Cd<sub>3</sub>ZnSTe<sub>3</sub> (R3m), (11-20) surface, film thickness 11.0 Å | r²SCAN+D3(BJ)-ATM+SOC (remark: doubtful: it includes the strain energy of another functional's geometry) | surface energy γ 0.35 J/m2